Calculated properties

FeRuP₄ (No. 10), holes; HSE06 + spin-orbit coupling; (S²σ/τ)_max at T = 300 K subject to abs(S) ≥ 100 μV/K: 12 ×10¹⁰ W/(m K² s)